First-principles data

a-SiO2 (4.1 OH/nm²), reaction O-H* + Hf(OiPr)4 → O-Hf(OiPr)3* + iPrOH (Hf(OiPr)4 = tetraisopropoxohafnium) at a full inhibitor layer of bis(dimethylamino)dimethylsilane (bound by SiMe2(NMe2)2 + H* → SiC4H12N* + C2H7N; 2.1 per nm²), less one molecule per cell,, supercell area of 1.45 nm² by rev-vdW-DF2//r2SCAN+rVV10 (remark: not checked against measurements; one patch of a glass that a learned potential made; the reference layer relaxed to a lower form; the separated products may be too high; the slab has a lower form) => reaction energy between isolated reactants and isolated products -0.69 eV
polar orthorhombic (Pca21) Hf0.5Zr0.5O2 with Al on 6.25% of the cation sites, Si on 3.12% of the cation sites and compensating vacancies on 1.56% of the O sites, stress-free, one quasi-random Zr15Hf14Al2SiO63 cell, uniform polarization reversal with the polar and spacer layers swapping roles by HSE06 on r2SCAN+rVV10 geometries (remark: not checked against measurements; the polar phase is strongly distorted) => ferroelectric switching barrier 25.5 meV per formula unit
gaseous P(NMe2) by ωB97M-V//PBE0-D3(BJ) => ground-state spin multiplicity 1
free-standing (001) slab of tetragonal (P42/nmc) Hf0.5Zr0.5O2 with 6 cation layers, bare 1×2 slab, Hf and Zr on alternating cation planes, indices based on a 3.6 × 3.6 × 5.2 Å unit cell by HSE06 on r2SCAN+rVV10 geometries (remark: not checked against measurements) => relative energy of the parent bulk polymorph, referenced to bulk monoclinic P21/c 124.3 meV per cation